With hybrid DFT (HSE06), we obtain for near-interface V_O in a SiO2/Si3N4 stack (5.2 Å from interface 2 in a-SiO2, coordinated by 2 Si) (remark: one site in one model; not converged with the cell's size; this method missed its lab check) a +2/0 CTL referenced to the VBM of amorphous Si3N4 of 0.46 eV, a depth of the (+2/0) defect level below the conduction band edge of amorphous Si3N4 of 3.99 eV, a +2/0 CTL referenced to the VBM of amorphous SiO2 of 2.82 eV and a depth of the (+2/0) defect level below the conduction band edge of amorphous SiO2 of 4.65 eV.